Calculated properties

Within HSE06 hybrid DFT, KMgAlP2 [P2/m, no. 10] is found to have a total magnetic moment per atom of 0.00 μ_B/atom.